Relaxed structures from a DFT study of W(CH3)6 adsorbed on Si-terminated tetragonal WSi2(112) precovered with 3.2 N(CH3)2 per nm²

They can include metastable forms and reference structures, such as a clean host or a free molecule. Learned potentials proposed many of the starting structures, and made any amorphous part.

A slab (C14H42N4Si60W25), relaxed in rev-vdW-DF2 with the first 48 atoms held:
145
Lattice="12.8777 0 0 -3.2607 9.6582 0 0 0 30" pbc="T T F"
Si 3.079 3.092 6
Si 9.518 3.092 6
Si -0.154 6.311 6
Si 6.285 6.311 6
Si 3.051 9.531 6
Si 9.49 9.531 6
Si 5.51 2.3 6.67
Si 11.949 2.3 6.67
Si 2.276 5.519 6.67
Si 8.715 5.519 6.67
Si -0.957 8.739 6.67
Si 5.482 8.739 6.67
W 1.479 1.485 7.321
W 7.918 1.485 7.321
W 4.685 4.705 7.321
W 11.124 4.705 7.321
W 1.451 7.924 7.321
W 7.89 7.924 7.321
Si 3.887 0.671 7.973
Si 10.326 0.671 7.973
Si 0.654 3.89 7.973
Si 7.093 3.89 7.973
Si 3.86 7.109 7.973
Si 10.299 7.109 7.973
Si 3.085 3.098 8.643
Si 9.524 3.098 8.643
Si -0.148 6.317 8.643
Si 6.29 6.317 8.643
Si 3.057 9.537 8.643
Si 9.496 9.537 8.643
W 5.493 2.283 9.294
W 11.932 2.283 9.294
W 2.26 5.503 9.294
W 8.699 5.503 9.294
W -0.973 8.722 9.294
W 5.465 8.722 9.294
Si 1.462 1.468 9.946
Si 7.901 1.468 9.946
Si 4.668 4.688 9.946
Si 11.107 4.688 9.946
Si 1.435 7.907 9.946
Si 7.874 7.907 9.946
Si 3.893 0.676 10.616
Si 10.332 0.676 10.616
Si 0.66 3.896 10.616
Si 7.099 3.896 10.616
Si 3.866 7.115 10.616
Si 10.304 7.115 10.616
W 3.075 3.097 11.263
W 9.521 3.094 11.259
W -0.154 6.313 11.272
W 6.29 6.311 11.252
W 3.058 9.536 11.259
W 9.494 9.53 11.261
Si 5.506 2.302 11.883
Si 11.945 2.311 11.867
Si 2.274 5.521 11.883
Si 8.72 5.516 11.872
Si -0.964 8.743 11.89
Si 5.479 8.742 11.877
Si 1.472 1.446 12.775
Si 7.905 1.457 12.786
Si 4.667 4.664 12.789
Si 11.107 4.676 12.775
Si 1.445 7.891 12.778
Si 7.862 7.9 12.755
W 3.89 7.125 13.147
W 3.913 0.689 13.151
W 10.351 0.69 13.159
W 0.686 3.924 13.178
W 7.118 3.91 13.167
W 10.319 7.132 13.167
Si 6.263 6.267 13.843
Si 3.085 3.032 13.87
Si 9.512 3.044 13.87
Si -0.154 6.271 13.879
Si 9.478 9.449 13.882
Si 3.048 9.46 13.861
Si -0.727 2.194 14.322
Si 8.78 5.524 14.346
Si 5.733 2.186 14.517
Si 2.529 5.45 14.521
Si -0.688 8.642 14.518
Si 5.674 8.648 14.506
N 5.737 8.601 16.25
H 2.533 1.169 16.274
N 5.712 2.177 16.253
N 2.42 5.508 16.256
N -0.931 8.729 16.251
H 9.223 1.027 16.368
H 6.231 4.212 16.373
H 3.062 7.515 16.352
H 5.1 0.166 16.467
H 1.636 3.563 16.469
H 5.409 6.531 16.499
H -1.292 6.675 16.547
H 11.449 4.112 16.713
C 2.034 0.368 16.841
H 0.94 0.574 16.837
C 9.365 0.134 16.994
H 10.65 2.54 16.981
C 5.842 3.409 17.015
C 2.502 6.784 16.954
C 5.847 7.386 17.038
C -1.552 7.647 16.991
H 10.217 7.731 16.998
C 5.411 1.023 17.082
H 8.793 3.918 17.12
C 1.768 4.486 17.052
H 1.493 7.2 17.151
H 10.425 0.107 17.328
H 9.649 5.469 17.319
H 6.904 7.146 17.273
H 4.862 3.731 17.424
H 0.768 4.823 17.388
C 11.277 3.314 17.451
H 6.295 0.725 17.681
H -0.627 2.853 17.709
H 4.591 1.249 17.788
H 8.73 0.234 17.895
H 2.38 0.405 17.89
H 6.537 3.274 17.861
C 9.06 4.7 17.851
H 3.015 6.658 17.925
H 2.366 4.256 17.955
H 5.304 7.496 17.995
H -1.203 7.657 18.041
H 8.142 5.163 18.229
W 10.453 3.877 19.322
H -0.325 5.611 19.542
H 8.147 2.517 19.561
H 10.035 1.177 19.947
H 11.753 1.675 19.903
H 10.419 6.584 19.864
H 0.115 3.932 19.959
C 8.483 3.398 20.139
H 7.713 4.175 20.071
C -0.643 4.724 20.113
H 8.727 6.037 20.05
C 10.737 1.973 20.229
C 9.775 5.759 20.212
H 8.584 3.087 21.192
H -0.663 4.984 21.18
H 10.747 2.059 21.328
H 9.942 5.637 21.297

A slab (C14H42N4Si60W25), relaxed in rev-vdW-DF2 with the first 48 atoms held:
145
Lattice="12.8777 0 0 -3.2607 9.6582 0 0 0 30" pbc="T T F"
Si 3.079 3.092 6
Si 9.518 3.092 6
Si -0.154 6.311 6
Si 6.285 6.311 6
Si 3.051 9.531 6
Si 9.49 9.531 6
Si 5.51 2.3 6.67
Si 11.949 2.3 6.67
Si 2.276 5.519 6.67
Si 8.715 5.519 6.67
Si -0.957 8.739 6.67
Si 5.482 8.739 6.67
W 1.479 1.485 7.321
W 7.918 1.485 7.321
W 4.685 4.705 7.321
W 11.124 4.705 7.321
W 1.451 7.924 7.321
W 7.89 7.924 7.321
Si 3.887 0.671 7.973
Si 10.326 0.671 7.973
Si 0.654 3.89 7.973
Si 7.093 3.89 7.973
Si 3.86 7.109 7.973
Si 10.299 7.109 7.973
Si 3.085 3.098 8.643
Si 9.524 3.098 8.643
Si -0.148 6.317 8.643
Si 6.29 6.317 8.643
Si 3.057 9.537 8.643
Si 9.496 9.537 8.643
W 5.493 2.283 9.294
W 11.932 2.283 9.294
W 2.26 5.503 9.294
W 8.699 5.503 9.294
W -0.973 8.722 9.294
W 5.465 8.722 9.294
Si 1.462 1.468 9.946
Si 7.901 1.468 9.946
Si 4.668 4.688 9.946
Si 11.107 4.688 9.946
Si 1.435 7.907 9.946
Si 7.874 7.907 9.946
Si 3.893 0.676 10.616
Si 10.332 0.676 10.616
Si 0.66 3.896 10.616
Si 7.099 3.896 10.616
Si 3.866 7.115 10.616
Si 10.304 7.115 10.616
W 3.075 3.097 11.262
W 9.521 3.094 11.258
W -0.154 6.313 11.272
W 6.29 6.311 11.253
W 3.058 9.536 11.26
W 9.494 9.53 11.26
Si 5.505 2.303 11.883
Si 11.945 2.311 11.866
Si 2.275 5.521 11.883
Si 8.719 5.516 11.872
Si -0.964 8.743 11.89
Si 5.479 8.741 11.877
Si 1.472 1.446 12.775
Si 7.905 1.457 12.785
Si 4.666 4.664 12.791
Si 11.106 4.676 12.775
Si 1.444 7.891 12.777
Si 7.861 7.901 12.755
W 3.912 0.688 13.15
W 3.889 7.125 13.148
W 10.351 0.691 13.157
W 0.686 3.925 13.178
W 7.118 3.91 13.168
W 10.319 7.133 13.167
Si 6.262 6.268 13.845
Si 3.085 3.031 13.87
Si 9.512 3.045 13.868
Si -0.156 6.272 13.879
Si 3.048 9.46 13.862
Si 9.478 9.45 13.882
Si -0.73 2.196 14.323
Si 8.78 5.524 14.346
Si 5.735 2.183 14.518
Si 2.52 5.455 14.521
Si -0.686 8.642 14.518
Si 5.673 8.65 14.504
N 5.734 8.621 16.249
H 2.537 1.171 16.271
N 5.71 2.176 16.254
N 2.409 5.506 16.256
N -0.929 8.732 16.252
H 9.136 1.057 16.352
H 6.172 4.225 16.369
H 3.116 7.49 16.366
H 5.142 0.152 16.469
H 1.57 3.583 16.454
H 5.485 6.543 16.517
H -1.295 6.678 16.549
H 11.373 4.186 16.688
C 2.036 0.372 16.838
H 0.942 0.579 16.832
H 10.576 2.61 16.93
C 9.328 0.172 16.979
C 5.793 3.415 17.01
C 1.727 4.498 17.044
C 2.544 6.769 16.968
C 5.895 7.417 17.046
C -1.553 7.652 16.993
H 10.216 7.739 16.999
C 5.42 1.02 17.084
H 8.716 3.973 17.127
H 1.552 7.213 17.19
H 10.393 0.191 17.292
H 9.568 5.524 17.347
H 6.962 7.218 17.274
C 11.209 3.373 17.41
H 4.798 3.715 17.399
H 0.737 4.86 17.381
H -0.692 2.906 17.646
H 6.299 0.747 17.701
H 4.582 1.23 17.774
H 8.706 0.252 17.892
H 2.38 0.41 17.888
H 6.476 3.304 17.87
H 2.318 4.244 17.946
C 8.991 4.74 17.871
H 3.07 6.614 17.929
H 5.357 7.516 18.006
H -1.205 7.662 18.043
H 8.076 5.191 18.272
W 10.408 3.891 19.304
H 8.11 2.517 19.534
H -0.374 5.631 19.548
H 11.72 1.677 19.815
H 10.005 1.179 19.901
H 0.078 3.94 19.905
H 10.367 6.585 19.896
C 8.45 3.383 20.133
H 7.677 4.159 20.096
C -0.681 4.724 20.094
H 8.683 6.024 20.105
C 10.714 1.972 20.171
C 9.735 5.751 20.242
H 8.565 3.042 21.175
H -0.689 4.949 21.169
H 10.753 2.046 21.27
H 9.923 5.612 21.322

A slab (C14H42N4Si60W25), relaxed in rev-vdW-DF2 with the first 48 atoms held:
145
Lattice="12.8777 0 0 -3.2607 9.6582 0 0 0 30" pbc="T T F"
Si 3.079 3.092 6
Si 9.518 3.092 6
Si -0.154 6.311 6
Si 6.285 6.311 6
Si 3.051 9.531 6
Si 9.49 9.531 6
Si 5.51 2.3 6.67
Si 11.949 2.3 6.67
Si 2.276 5.519 6.67
Si 8.715 5.519 6.67
Si -0.957 8.739 6.67
Si 5.482 8.739 6.67
W 1.479 1.485 7.321
W 7.918 1.485 7.321
W 4.685 4.705 7.321
W 11.124 4.705 7.321
W 1.451 7.924 7.321
W 7.89 7.924 7.321
Si 3.887 0.671 7.973
Si 10.326 0.671 7.973
Si 0.654 3.89 7.973
Si 7.093 3.89 7.973
Si 3.86 7.109 7.973
Si 10.299 7.109 7.973
Si 3.085 3.098 8.643
Si 9.524 3.098 8.643
Si -0.148 6.317 8.643
Si 6.29 6.317 8.643
Si 3.057 9.537 8.643
Si 9.496 9.537 8.643
W 5.493 2.283 9.294
W 11.932 2.283 9.294
W 2.26 5.503 9.294
W 8.699 5.503 9.294
W -0.973 8.722 9.294
W 5.465 8.722 9.294
Si 1.462 1.468 9.946
Si 7.901 1.468 9.946
Si 4.668 4.688 9.946
Si 11.107 4.688 9.946
Si 1.435 7.907 9.946
Si 7.874 7.907 9.946
Si 3.893 0.676 10.616
Si 10.332 0.676 10.616
Si 0.66 3.896 10.616
Si 7.099 3.896 10.616
Si 3.866 7.115 10.616
Si 10.304 7.115 10.616
W 3.08 3.094 11.258
W 9.518 3.099 11.262
W -0.149 6.311 11.252
W 6.284 6.314 11.273
W 3.054 9.529 11.258
W 9.496 9.534 11.255
Si 5.51 2.309 11.876
Si 11.948 2.299 11.878
Si 2.281 5.514 11.873
Si 8.705 5.525 11.892
Si -0.957 8.74 11.875
Si 5.478 8.744 11.885
Si 7.899 1.445 12.78
Si 1.46 1.454 12.793
Si 4.663 4.679 12.786
Si 11.117 4.675 12.759
Si 1.419 7.897 12.767
Si 7.878 7.888 12.796
W 3.911 0.691 13.159
W 10.354 0.696 13.152
W 0.676 3.909 13.17
W 7.117 3.914 13.17
W 3.883 7.139 13.167
W 10.335 7.131 13.153
Si 9.516 3.034 13.853
Si 3.067 3.052 13.87
Si -0.183 6.272 13.858
Si 6.29 6.271 13.888
Si 3.03 9.466 13.872
Si 9.476 9.46 13.855
Si 2.306 5.564 14.345
Si 5.668 2.236 14.353
Si -0.73 2.2 14.516
Si 9.045 5.378 14.521
Si -0.82 8.72 14.511
Si 5.694 8.69 14.509
N -0.752 8.67 16.243
N 5.423 8.812 16.233
H 9.201 1.191 16.271
N -0.701 2.143 16.256
N 8.922 5.386 16.267
H 8.519 7.453 16.308
H 3.57 0.826 16.364
H 0.058 4.1 16.395
H -1.811 6.851 16.444
H 11.444 0.173 16.451
H 4.714 6.845 16.49
H 9.373 3.363 16.633
C 8.583 0.477 16.831
H 7.535 0.848 16.818
H 4.296 4.626 16.864
H 7.193 6.441 16.94
C 8.297 6.544 16.888
C 4.604 7.844 16.936
H 3.526 8.114 16.894
C 3.211 0.019 17.018
C -0.186 3.246 17.045
H 7.669 3.799 16.981
C 8.718 4.158 17.021
C 11.94 0.95 17.051
H 2.899 3.534 17.055
C -1.269 7.585 17.057
H 2.49 6.021 17.249
H 0.015 0.538 17.44
H 4.556 2.937 17.387
C 3.885 3.8 17.477
H 0.822 9.242 17.548
H 0.733 2.948 17.589
H -0.444 7.063 17.582
H 2.543 0.459 17.783
H -0.931 3.578 17.795
H -1.964 7.972 17.828
H 8.922 0.454 17.883
H 11.292 1.179 17.917
H 8.676 6.683 17.917
H 4.901 7.794 17.999
H 8.981 4.325 18.081
H 1.278 5.158 18.234
C 2.219 5.735 18.275
H 6.165 5.026 18.789
H 6.005 3.25 18.879
H 2.02 6.654 18.861
H 4.409 1.915 19.233
C 5.715 4.192 19.357
W 3.572 4.627 19.479
H 2.676 2.06 19.651
C 3.682 2.477 19.83
H 5.303 6.76 20.062
H 6.13 4.217 20.379
C 4.479 6.227 20.553
H 1.278 3.63 20.672
H 3.653 6.941 20.734
H 3.917 2.334 20.899
C 2.101 4.292 20.981
H 1.684 5.305 21.146
H 4.833 5.866 21.533
H 2.506 3.927 21.936

A slab (C14H42N4Si60W25), relaxed in rev-vdW-DF2 with the first 48 atoms held:
145
Lattice="12.8777 0 0 -3.2607 9.6582 0 0 0 30" pbc="T T F"
Si 3.079 3.092 6
Si 9.518 3.092 6
Si -0.154 6.311 6
Si 6.285 6.311 6
Si 3.051 9.531 6
Si 9.49 9.531 6
Si 5.51 2.3 6.67
Si 11.949 2.3 6.67
Si 2.276 5.519 6.67
Si 8.715 5.519 6.67
Si -0.957 8.739 6.67
Si 5.482 8.739 6.67
W 1.479 1.485 7.321
W 7.918 1.485 7.321
W 4.685 4.705 7.321
W 11.124 4.705 7.321
W 1.451 7.924 7.321
W 7.89 7.924 7.321
Si 3.887 0.671 7.973
Si 10.326 0.671 7.973
Si 0.654 3.89 7.973
Si 7.093 3.89 7.973
Si 3.86 7.109 7.973
Si 10.299 7.109 7.973
Si 3.085 3.098 8.643
Si 9.524 3.098 8.643
Si -0.148 6.317 8.643
Si 6.29 6.317 8.643
Si 3.057 9.537 8.643
Si 9.496 9.537 8.643
W 5.493 2.283 9.294
W 11.932 2.283 9.294
W 2.26 5.503 9.294
W 8.699 5.503 9.294
W -0.973 8.722 9.294
W 5.465 8.722 9.294
Si 1.462 1.468 9.946
Si 7.901 1.468 9.946
Si 4.668 4.688 9.946
Si 11.107 4.688 9.946
Si 1.435 7.907 9.946
Si 7.874 7.907 9.946
Si 3.893 0.676 10.616
Si 10.332 0.676 10.616
Si 0.66 3.896 10.616
Si 7.099 3.896 10.616
Si 3.866 7.115 10.616
Si 10.304 7.115 10.616
W -0.148 6.312 11.245
W 3.083 3.095 11.26
W 9.518 3.099 11.268
W 6.281 6.312 11.266
W 3.054 9.528 11.256
W 9.497 9.536 11.262
Si 5.508 2.307 11.875
Si 11.945 2.301 11.877
Si 2.282 5.518 11.876
Si 8.705 5.529 11.886
Si -0.959 8.74 11.874
Si 5.487 8.737 11.878
Si 1.463 1.46 12.787
Si 7.9 1.451 12.773
Si 4.667 4.681 12.776
Si 11.114 4.675 12.767
Si 1.421 7.895 12.765
Si 7.861 7.88 12.83
W 3.908 0.688 13.167
W 10.344 0.688 13.153
W 0.681 3.914 13.153
W 7.12 3.914 13.166
W 3.89 7.147 13.179
W 10.333 7.133 13.152
Si -0.178 6.262 13.842
Si 9.524 3.039 13.87
Si 3.069 3.053 13.876
Si 6.274 6.269 13.889
Si 3.024 9.482 13.858
Si 9.472 9.47 13.861
Si 5.669 2.241 14.35
Si 2.32 5.54 14.356
Si -0.705 2.186 14.496
Si 8.98 5.42 14.506
Si -0.813 8.685 14.506
Si 5.573 8.799 14.522
N -0.671 2.269 16.243
H -1.106 4.334 16.233
N -0.7 8.54 16.233
N 5.377 8.918 16.241
N 8.841 5.471 16.253
H 8.659 7.57 16.258
H 3.784 0.576 16.391
H 10.067 0.799 16.405
H -1.863 6.784 16.393
H 3.867 7.456 16.389
H 12.582 0.225 16.605
H 8.973 3.394 16.599
C 8.336 6.699 16.85
C -0.658 3.574 16.889
H 4.11 4.028 16.898
H 7.226 6.72 16.886
C 9.344 0.255 17.027
C 8.498 4.291 17.026
C -1.205 7.418 17.002
C 4.329 8.251 16.99
C 0.188 9.386 17.002
C -0.195 1.201 17.104
H 0.37 3.905 17.146
H 7.405 4.112 17.056
H 4.935 2.162 17.274
H 5.394 5.19 17.326
H 1.087 8.828 17.339
H 3.539 8.97 17.29
H 0.871 1.335 17.373
H -0.37 6.792 17.379
H 8.635 0.991 17.457
C 4.489 4.678 17.696
H 11.629 3.537 17.824
H 2.939 0.119 17.901
H 2.928 2.634 17.906
H 3.728 5.452 17.905
H 8.72 6.813 17.881
H -1.777 7.775 17.88
H 4.742 7.8 17.91
H 6.622 9.438 17.871
H 12.098 1.172 18.043
H 6.565 2.268 17.993
H 8.863 4.406 18.065
C 5.489 2.189 18.219
H 5.328 1.236 18.756
C 3.003 2.912 18.963
H 2.242 3.684 19.176
H 6.424 6.027 19.241
H 2.769 2.029 19.583
W 4.917 3.749 19.629
H 4.792 6.503 19.797
H 7.583 3.203 19.879
C 5.585 5.747 19.896
C 6.695 2.919 20.466
H 6.703 1.829 20.602
H 5.945 5.76 20.944
C 3.783 3.608 21.421
H 2.812 4.122 21.41
H 6.776 3.396 21.461
H 3.623 2.563 21.726
H 4.427 4.09 22.181
